Calculated properties

hydroxyl-terminated wurtzite ZnO(0001) with bridging OH at a surface density of 5.6 nm⁻², surface Zn atom (bonded to 3 O, and to O of the adsorbate; 1.3 Å below the adsorbate-free surface's top heavy atom) beside adsorbed atomic O, coverage 0.92 per nm² by r2SCAN on r2SCAN+rVV10 geometries (remark: the slab has an unscreened polarization field; a bond of the surface opens) → Bader charge of Zn (ground state) 1.29 e, Bader charge of Zn (with the core hole, counting its charge) 1.85 e
bare Ta(110), Zn atom (in C2H5Zn; bonded to C, and to 3 Ta of the surface) of reacted ZnEt2 (split into C2H5Zn (on Ta) and C2H5 (on Ta)), coverage 0.81 per nm² by r2SCAN on r2SCAN+rVV10 geometries (remark: other products may be lower) → Bader charge of Zn (ground state) 0.08 e, Bader charge of Zn (with the core hole, counting its charge) 0.21 e, adsorbate's gain of Bader electrons with the core hole (which overstates the charge transfer) 0.91
BAs (F-43m), Zn replacing B at the coherent twin interface with (111) twin plane, a rotation twin, charge -1 by r2SCAN (VASP) → Bader charge of Zn (on the site nearest the fault plane) 0.4 e, shortest Zn-As distance (on the site nearest the fault plane) 2.267 Å, displacement of Zn off its site (on the site nearest the fault plane) 0.02 Å, Bader charge of Zn (far from the fault) 0.4 e, shortest Zn-As distance (far from the fault) 2.265 Å, displacement of Zn off its site (far from the fault) 0.00 Å
Mo2C (Pbcn), migration of the zinc interstitial, axes a < c < b by r2SCAN → Bader charge of Zn (in the lowest state) -0.19 e, magnetic moment of Zn (in the lowest state) 0 μB, relaxation volume (in the lowest state) 13.8 Å³, shortest Zn-C distance (in the lowest state) 2.34 Å, shortest Zn-Mo distance (in the lowest state) 2.36 Å
an extra Zn atom in amorphous La2Si2O7, charge +2, mean over cells by r2SCAN (remark: a learned potential made the glass) → Bader charge of Zn (at the start of migration) 1.34 e, net spin moment (at the start of migration) 0.0 μB, distance from Zn to its nearest atom (at the start of migration) 1.92 Å, strain energy of the glass (at the start of migration) 2.83 eV
Ti2CN (I4_1/amd), zinc in an interstitial position, an ordered alloy by r2SCAN → Bader charge of Zn 0.66 e, magnetic moment of Zn 0 μB, relaxation volume 19.3 Å³, shortest Zn-N distance 1.92 Å, shortest Zn-C distance 1.94 Å, shortest Zn-Ti distance 2.22 Å
cubic ZnS, complex formed by zinc-site silver and a zinc vacancy defect, charge -1 by r2SCAN → Bader charge of Zn (mean over 2 atoms 4.2 Å from the defect's centre) 0.93 e, Bader charge of Zn (mean over 4 atoms 4.9 Å from the defect's centre) 0.93 e, Bader charge of Zn (mean over 2 atoms 5.0 Å from the defect's centre) 0.94 e, Bader charge of Zn (one atom 6.0 Å from the defect's centre) 0.91 e